yttrium orthoaluminate (YAlO3) (space group No. 167) by WC => calculated smallest direct gap 5.044 eV
indium phosphide (InP) by r2SCAN => mean lattice thermal conductivity at 300 K 76.71 W/(m K), mean lattice thermal conductivity at 300 K with a single isotope of each element 77.55 W/(m K) [measured: thermal conductivity 70 W/(m K) (cubic)]
MgYAu4 (space group No. 216) by PET-OMat-S (machine-learned potential) => longitudinal speed of sound in a polycrystal 3.308 km/s, transverse speed of sound in a polycrystal 1.438 km/s, elastic Debye temperature 177.2 K
ordered Hf0.5Zr0.5Cu (space group No. 99) by optB88-vdW => density of states within about 0.2 eV of the Fermi level 0.577 states/eV per atom, mean Fermi velocity 4.683 10⁵ m/s
Y2Fe2CSi2 (space group C2/m), at 3 GPa by r2SCAN => volume 15.0 Å³ per atom
TiZnB (space group P-3m1) by MACE-MPA-0 (machine-learned potential) => volume 12.6 Å³ per atom
Pb4ZnCuO6 (space group C2/m) by r2SCAN => density 9.377 g/cm³, mean distance to the nearest neighbour 2.092 Å, lattice constant a 5.326 Å, lattice constant b 13.15 Å, lattice constant c 5.371 Å, β of the conventional cell 97.07 °
ordered Ba0.5Sr0.5PdGa (space group No. 164) by MACE-MPA-0 (machine-learned potential) => elastic constant C44 18.90 GPa, Poisson's ratio (Hill average) 0.354, longitudinal speed of sound in a polycrystal 3.278 km/s, transverse speed of sound in a polycrystal 1.558 km/s, elastic Debye temperature 175.0 K